With PBEsol+SOC, we obtain for CdLa₃O₄ (#166) (in the Cm3CdO4 lattice) a density of states within about 0.4 eV of the Fermi level of 0.321 states/eV per atom.
With DFT-HSE06, we obtain for Ni₇Co₂MoW₂ (#12) a density of states within about 0.4 eV of the Fermi level of 0.615 states/eV per atom.
With DFT-r2SCAN, we obtain for Ti₂MgO₄ (#227) a density of states within about 0.4 eV of the Fermi level of 0.588 states/eV per atom.
With DFT-r2SCAN, we obtain for C₄N₅S₃ (#2) (+1% (100) biaxial strain) a density of states within about 0.4 eV of the Fermi level of 0.180 states/eV per atom.
Calculations on WTiO₄ (#12) (constrained to the TiVO₄ lattice) with DFT-PBEsol yield a density of states within about 0.4 eV of the Fermi level of 0.469 states/eV per atom.
With DFT-PBEsol, we obtain for TiGe₂ (#62) (remark: doubtful: the cells may differ in a second way, such as a distortion that only some of them made, so their differences needn't come from the stated change) a density of states within about 0.4 eV of the Fermi level of 0.355 states/eV per atom.
With DFT-PBEsol, we obtain for Fe₂HfB₂ (#139) (-0.75% (001) biaxial strain) a density of states within about 0.4 eV of the Fermi level of 0.618 states/eV per atom, a largest spin moment on one atom of 1.430 μB, a magnetocrystalline anisotropy (positive for an easy axis) of 0.086 meV/atom, a magnetocrystalline anisotropy per volume (positive for an easy axis) of 1.375 MJ/m³, an orbital moment of the most magnetic element of 0.035 μB and an energy relative to the unstrained cell of 1.947 meV/atom.
Calculations on CoZrSi (#62) (+2.4% (010) biaxial strain) with AM05 yield a density of states within about 0.4 eV of the Fermi level of 0.744 states/eV per atom, an energy relative to the unstrained cell of 14.62 meV/atom and a mean in-plane stress, positive in tension of 6.471 GPa.
With r2SCAN-L, we obtain for Mn₂LaSi₂N (#65) a density of states within about 0.4 eV of the Fermi level of 0.560 states/eV per atom and a largest spin moment on one atom of 2.304 μB.
With DFT-PBEsol, we obtain for Mo₆Ta₅Nb (#71) a density of states within about 0.4 eV of the Fermi level of 0.713 states/eV per atom.
Calculations on OsMnCsO₆ (#162) with DFT-PBEsol yield a density of states within about 0.4 eV of the Fermi level of 0.401 states/eV per atom, a spin polarisation near the Fermi level of 17.23 % and a largest spin moment on one atom of 1.550 μB.
Calculations on BiCoRh₂ (#139) (magnetic configuration: parallel) with DFT-HSE06 yield a density of states within about 0.4 eV of the Fermi level of 0.259 states/eV per atom, a spin polarisation near the Fermi level of 3.78 % and a largest spin moment on one atom of 2.283 μB.